Calculated properties

Compound & Symmetry & Functional & Cd–neighbour distance averaged over the 6 closest atoms [Å] & Zn–neighbour distance averaged over the 6 closest atoms [Å] \\
\hline
monoclinic Mg$_4$ZnCdO$_6$ & #12 & r2SCAN & 2.275 & 2.189 \\